First-principles data

When the gas-phase dissociative electron attachment e⁻ + Si(NEt2)(OMe)2 → Si(NEt2)(OMe) + OCH3⁻ is calculated with ωB97M-V//ωB97X-D3(BJ) (remark: not checked against measurements), the minimum energy thermochemically required for the reaction at 0 K is 1.12 eV.
When the appearance of H⁺ from gaseous HCOF under electron impact (co-products: FCO + 2 e⁻) is calculated with PBE0-D3(BJ)//ωB97X-D3(BJ) (remark: not checked against measurements), the minimum energy thermochemically required for the reaction at 0 K is 17.81 eV.